CuGa3As2Se2 (space group P-4m2, no. 115) by r2SCAN meta-GGA => centroid of the Cu-projected phonon DOS 120 cm^-1, centroid of the Ga-projected phonon DOS 174 cm^-1, centroid of the As-projected phonon DOS 189 cm^-1, centroid of the Se-projected phonon DOS 161 cm^-1
TeSe2 (space group R-3m, no. 166) by r²SCAN+rVV10 => DOS-weighted average phonon frequency ωav 107 cm^-1, θD (from mean phonon frequency) 206 K, largest phonon band gap 9 cm^-1, zero-point energy 20.0 meV/atom, constant-volume specific heat capacity at 298 K 0.255 J/(g K)